DFT results

At the HSE06+SOC level, electrons in LaAsTe (Pnma) shows a Seebeck coefficient at 900 K (doping 1e+18 per cm³) of -43 μV/K, a Seebeck coefficient at 900 K (doping 1e+19 per cm³) of -194 μV/K, a Seebeck coefficient at 900 K (doping 1e+20 per cm³) of -194 μV/K and a Seebeck coefficient at 900 K (doping 1e+21 per cm³) of -77 μV/K.

According to HSE06+SOC, mobile electrons in SrY₂S₄ (#63) has a Seebeck coefficient at 900 K (doping 1e+18 per cm³) of -580 μV/K, a Seebeck coefficient at 900 K (doping 1e+19 per cm³) of -382 μV/K, a Seebeck coefficient at 900 K (doping 1e+20 per cm³) of -194 μV/K and a Seebeck coefficient at 900 K (doping 1e+21 per cm³) of -55 μV/K.

At the r2SCAN+SOC level, p-type conduction in Sr₃Sc₂Bi₄ (#12) (remark: The undoped crystal's own electrons and holes change the coefficient by 10 μV/K or more up to 10¹⁸ per cm³ at 300 K, up to 10²⁰ at 600 K and up to 10²⁰ at 900 K, and the second set's often at heavier doping and lower temperature too. Those values hang on the gap, and on giving electrons and holes the same relaxation time. r2SCAN usually makes a gap too narrow. HSE06 gives these bands a gap of 0.49 eV) shows a Seebeck coefficient at 900 K (doping 1e+18 per cm³) of 112 μV/K, a Seebeck coefficient at 900 K (doping 1e+19 per cm³) of 117 μV/K, a Seebeck coefficient at 900 K (doping 1e+20 per cm³) of 149 μV/K and a Seebeck coefficient at 900 K (doping 1e+21 per cm³) of 96 μV/K.

At the HSE06+SOC level, holes in Ti(PO4)F (C2/c) shows a Seebeck coefficient at 900 K (doping 1e+18 per cm³) of 856 μV/K, a Seebeck coefficient at 900 K (doping 1e+19 per cm³) of 658 μV/K, a Seebeck coefficient at 900 K (doping 1e+20 per cm³) of 459 μV/K and a Seebeck coefficient at 900 K (doping 1e+21 per cm³) of 262 μV/K.

At the HSE06+SOC level, mobile electrons in BaB₁₂H₁₂ (#159) shows a Seebeck coefficient at 900 K (doping 1e+18 per cm³) of -767 μV/K, a Seebeck coefficient at 900 K (doping 1e+19 per cm³) of -569 μV/K, a Seebeck coefficient at 900 K (doping 1e+20 per cm³) of -374 μV/K and a Seebeck coefficient at 900 K (doping 1e+21 per cm³) of -196 μV/K.

According to HSE06+SOC, mobile electrons in CuAlGeSe₄ (#82) has a Seebeck coefficient at 900 K (doping 1e+18 per cm³) of -652 μV/K, a Seebeck coefficient at 900 K (doping 1e+19 per cm³) of -454 μV/K, a Seebeck coefficient at 900 K (doping 1e+20 per cm³) of -263 μV/K and a Seebeck coefficient at 900 K (doping 1e+21 per cm³) of -108 μV/K.

According to HSE06+SOC, electrons in AgNbS3 (Cmcm) has a Seebeck coefficient at 900 K (doping 1e+18 per cm³) of 34 μV/K, a Seebeck coefficient at 900 K (doping 1e+19 per cm³) of -95 μV/K, a Seebeck coefficient at 900 K (doping 1e+20 per cm³) of -188 μV/K and a Seebeck coefficient at 900 K (doping 1e+21 per cm³) of -84 μV/K.

At the r2SCAN+SOC level, holes in Ca3Te2S (P-3m1) shows a Seebeck coefficient at 900 K (doping 1e+18 per cm³) of 556 μV/K, a Seebeck coefficient at 900 K (doping 1e+19 per cm³) of 360 μV/K, a Seebeck coefficient at 900 K (doping 1e+20 per cm³) of 181 μV/K and a Seebeck coefficient at 900 K (doping 1e+21 per cm³) of 72 μV/K.

At the hybrid DFT (HSE06) level, p-type conduction in SmOF (#166) shows a Seebeck coefficient at 900 K (doping 1e+18 per cm³) of 802 μV/K, a Seebeck coefficient at 900 K (doping 1e+19 per cm³) of 604 μV/K, a Seebeck coefficient at 900 K (doping 1e+20 per cm³) of 405 μV/K and a Seebeck coefficient at 900 K (doping 1e+21 per cm³) of 207 μV/K.

According to r2SCAN+SOC, holes in Ca3Ti2O7 (I4/mmm) has a Seebeck coefficient at 900 K (doping 1e+18 per cm³) of 792 μV/K, a Seebeck coefficient at 900 K (doping 1e+19 per cm³) of 594 μV/K, a Seebeck coefficient at 900 K (doping 1e+20 per cm³) of 398 μV/K and a Seebeck coefficient at 900 K (doping 1e+21 per cm³) of 216 μV/K.

At the r2SCAN+SOC level, holes in GaAl3N4 (Pmn21) shows a Seebeck coefficient at 900 K (doping 1e+18 per cm³) of 777 μV/K, a Seebeck coefficient at 900 K (doping 1e+19 per cm³) of 579 μV/K, a Seebeck coefficient at 900 K (doping 1e+20 per cm³) of 384 μV/K and a Seebeck coefficient at 900 K (doping 1e+21 per cm³) of 209 μV/K.

At the r2SCAN+SOC level, p-type conduction in Sr₄CaS₅ (#139) shows a Seebeck coefficient at 900 K (doping 1e+18 per cm³) of 724 μV/K, a Seebeck coefficient at 900 K (doping 1e+19 per cm³) of 526 μV/K, a Seebeck coefficient at 900 K (doping 1e+20 per cm³) of 331 μV/K and a Seebeck coefficient at 900 K (doping 1e+21 per cm³) of 161 μV/K.

According to hybrid DFT (HSE06), mobile electrons in DyH₃ (#165) has a Seebeck coefficient at 900 K (doping 1e+18 per cm³) of 6 μV/K, a Seebeck coefficient at 900 K (doping 1e+19 per cm³) of -139 μV/K and a Seebeck coefficient at 900 K (doping 1e+20 per cm³) of -143 μV/K.

According to HSE06+SOC, p-type conduction in Ag₂CdSiTe₃S (#8) has a Seebeck coefficient at 900 K (doping 1e+18 per cm³) of 664 μV/K, a Seebeck coefficient at 900 K (doping 1e+19 per cm³) of 470 μV/K, a Seebeck coefficient at 900 K (doping 1e+20 per cm³) of 279 μV/K and a Seebeck coefficient at 900 K (doping 1e+21 per cm³) of 117 μV/K.

At the r2SCAN+SOC level, p-type conduction in AsTeSe (#12) (remark: The undoped crystal's own electrons and holes change the coefficient by 10 μV/K or more up to 10¹⁹ per cm³ at 600 K and up to 10¹⁹ at 900 K, and the second set's often at heavier doping and lower temperature too. Those values hang on the gap, and on giving electrons and holes the same relaxation time. r2SCAN usually makes a gap too narrow. HSE06 gives these bands a gap of 0.43 eV) shows a Seebeck coefficient at 900 K (doping 1e+18 per cm³) of 87 μV/K, a Seebeck coefficient at 900 K (doping 1e+19 per cm³) of 164 μV/K, a Seebeck coefficient at 900 K (doping 1e+20 per cm³) of 228 μV/K and a Seebeck coefficient at 900 K (doping 1e+21 per cm³) of 83 μV/K.

According to r2SCAN+SOC, mobile electrons in BiSbO₃ (#58) has a Seebeck coefficient at 900 K (doping 1e+18 per cm³) of -680 μV/K, a Seebeck coefficient at 900 K (doping 1e+19 per cm³) of -482 μV/K, a Seebeck coefficient at 900 K (doping 1e+20 per cm³) of -286 μV/K and a Seebeck coefficient at 900 K (doping 1e+21 per cm³) of -108 μV/K.

According to HSE06+SOC, mobile electrons in Zn₄TeSe₃ (#215) has a Seebeck coefficient at 900 K (doping 1e+18 per cm³) of -392 μV/K, a Seebeck coefficient at 900 K (doping 1e+19 per cm³) of -205 μV/K and a Seebeck coefficient at 900 K (doping 1e+20 per cm³) of -72 μV/K.

According to HSE06+SOC, mobile electrons in NaLiY₂F₈ (#63) has a Seebeck coefficient at 900 K (doping 1e+18 per cm³) of -579 μV/K, a Seebeck coefficient at 900 K (doping 1e+19 per cm³) of -382 μV/K, a Seebeck coefficient at 900 K (doping 1e+20 per cm³) of -195 μV/K and a Seebeck coefficient at 900 K (doping 1e+21 per cm³) of -54 μV/K.

At the HSE06+SOC level, holes in Bi2O2Te (I4/mmm) shows a Seebeck coefficient at 900 K (doping 1e+18 per cm³) of -20 μV/K, a Seebeck coefficient at 900 K (doping 1e+19 per cm³) of -8 μV/K, a Seebeck coefficient at 900 K (doping 1e+20 per cm³) of 93 μV/K and a Seebeck coefficient at 900 K (doping 1e+21 per cm³) of 80 μV/K.

According to HSE06+SOC, p-type conduction in monoclinic LaBO₃ has a Seebeck coefficient at 900 K (doping 1e+18 per cm³) of 715 μV/K, a Seebeck coefficient at 900 K (doping 1e+19 per cm³) of 516 μV/K, a Seebeck coefficient at 900 K (doping 1e+20 per cm³) of 320 μV/K and a Seebeck coefficient at 900 K (doping 1e+21 per cm³) of 142 μV/K.

According to HSE06+SOC, p-type conduction in Ba₂Ti₇O₁₆ (#148) has a Seebeck coefficient at 900 K (doping 1e+18 per cm³) of 837 μV/K, a Seebeck coefficient at 900 K (doping 1e+19 per cm³) of 639 μV/K, a Seebeck coefficient at 900 K (doping 1e+20 per cm³) of 440 μV/K and a Seebeck coefficient at 900 K (doping 1e+21 per cm³) of 242 μV/K.

At the r2SCAN+SOC level, mobile electrons in SrTiO₃ (#99) shows a Seebeck coefficient at 900 K (doping 1e+18 per cm³) of -742 μV/K, a Seebeck coefficient at 900 K (doping 1e+19 per cm³) of -544 μV/K, a Seebeck coefficient at 900 K (doping 1e+20 per cm³) of -350 μV/K and a Seebeck coefficient at 900 K (doping 1e+21 per cm³) of -175 μV/K.

According to HSE06+SOC, mobile electrons in ZnBe₃O₄ (#121) has a Seebeck coefficient at 900 K (doping 1e+18 per cm³) of -534 μV/K, a Seebeck coefficient at 900 K (doping 1e+19 per cm³) of -337 μV/K and a Seebeck coefficient at 900 K (doping 1e+20 per cm³) of -155 μV/K.

According to HSE06+SOC, p-type conduction in MgB₂O₄ (#15) has a Seebeck coefficient at 900 K (doping 1e+18 per cm³) of 865 μV/K, a Seebeck coefficient at 900 K (doping 1e+19 per cm³) of 666 μV/K, a Seebeck coefficient at 900 K (doping 1e+20 per cm³) of 468 μV/K and a Seebeck coefficient at 900 K (doping 1e+21 per cm³) of 269 μV/K.